PBEsol gives TiW₂CN₂ (Amm2) a lowest optical phonon at the zone centre (negative if imaginary) of 145.3 cm⁻¹.
r2SCAN+SOC gives PdSnIn₂ (Cmmm) a density of states within about 0.2 eV of the Fermi level of 0.489 states/eV per atom and a mean Fermi velocity of 7.800 10⁵ m/s.
HSE06 predicts that rubidium cadmium trichloride (RbCdCl₃) (P6₃/mmc) (biaxial ε∥ = +0.75%, (101̄0) plane) (remark: without LO-TO splitting) has a highest zone-center phonon frequency of 250 cm⁻¹.
PBEsol gives Sn₅Se₆ (C2/m) an elastic Debye temperature of 203.1 K.
PBEsol gives YPdZn₂Al (Imm2) a computed band gap of 0.00 eV.
PBEsol predicts that BaYTe2F (P4/mmm) has a computed band gap of 0.64 eV.
HISS+SOC predicts that Cs2SI2Cl2Br2 (Fmmm) (remark: doubtful: it includes the strain energy of another functional's geometry) has an energy of mixing from Cs2SCl4Br2 and Cs2SI4Br2 in the I4/mmm structure of -65.53 meV/atom.
HSE06 gives CuGeP2 (I-42d) a volume of 18.8 Å³ per atom.